Computed values

ωB97M-V/C-PCM//B3LYP-D4 gives the aqueous cleavage of the Si-O bond of SiF3-OGe(OH)3 (a cluster model of SiGe's oxide) by water (helped by H3PO4) (with 3 extra explicit water molecules and 1 M etchant, via an associative route) (remark: this method missed its lab check; the change with temperature is unreliable) a log10 of the Eyring rate per bond in s⁻¹ (80 °C, 1 mol/L of etchant) of 3.5 and a log10 of the Eyring rate per bond in s⁻¹ (160 °C, 1 mol/L of etchant) of 2.9.